Calculated properties

AgPtScO4 (Imma) / r2SCAN / electric field gradient Vzz at Ag 2.28 ×10²¹ V/m² / electric field gradient asymmetry η at the silver nucleus 0.05 / electric field gradient Vzz at Sc -5.90 ×10²¹ V/m² / electric field gradient asymmetry η at the scandium nucleus 0.59 / Sc NQCC (absolute value) 31.4 MHz / highest pure quadrupole resonance frequency of scandium 6.48 MHz
ScB4 (No. 127) / r2SCAN / electric field gradient Vzz at Sc -0.44 ×10²¹ V/m² / electric field gradient asymmetry η at the scandium nucleus 0.39 / Sc NQCC (absolute value) 2.32 MHz / highest pure quadrupole resonance frequency of scandium 0.489 MHz
Ti4MnN2 (No. 63) / r2SCAN / electric field gradient Vzz at Mn 2.62 ×10²¹ V/m² / electric field gradient asymmetry η at the manganese nucleus 0.69 / Mn NQCC (absolute value) 20.9 MHz / highest pure quadrupole resonance frequency of manganese 5.81 MHz / electric field gradient Vzz at N 0.30 ×10²¹ V/m² / electric field gradient asymmetry η at the nitrogen nucleus 0.87
C7H6BrN3O (No. 2) / r²SCAN+rVV10 / electric field gradient Vzz at O -11.5 ×10²¹ V/m² / electric field gradient asymmetry η at the oxygen nucleus 0.93 / O NQCC (absolute value) 7.12 MHz / highest pure quadrupole resonance frequency of oxygen 1.91 MHz / electric field gradient Vzz at Br 74.6 ×10²¹ V/m² / electric field gradient asymmetry η at the bromine nucleus 0.06